Computed values

With SevenNet-0 (machine-learned potential), we obtain for FeCoNi (space group Imm2) a lowest zone-center optical phonon frequency (negative if imaginary) of 141.1 cm^-1. With PBE, we obtain for NaScPd2 (space group P4/mmm) a lowest zone-center optical phonon frequency (negative if imaginary) of 84.33 cm^-1. Calculations on W₂MoSi₆ (space group Fmmm) with PET-MAD-S 1.6 (machine-learned potential) yield a lowest zone-center optical phonon frequency (negative if imaginary) of 150.1 cm^-1. Calculations on ordered Mg₀.₂Cd₀.₂Zn₀.₆S (space group R3m) with LDA yield a lowest zone-center optical phonon frequency (negative if imaginary) of 36.40 cm^-1. With PET-OMAD-S+D3(BJ) (machine-learned potential), we obtain for ordered Sn₀.₅Ge₀.₅Se₂ (space group C2/m) a lowest zone-center optical phonon frequency (negative if imaginary) of 62.04 cm^-1. With rVV10, we obtain for MnNiCl₂Br₂ (space group C2/m) a lowest zone-center optical phonon frequency (negative if imaginary) of 85.39 cm^-1. With PBE, we obtain for Sn2GeSi (space group R3m) a lowest zone-center optical phonon frequency (negative if imaginary) of 47.52 cm^-1. Calculations on AuCuSn₂ (space group P3̄m1) with PET-OMAD-S (machine-learned potential) yield a lowest zone-center optical phonon frequency (negative if imaginary) of 81.45 cm^-1.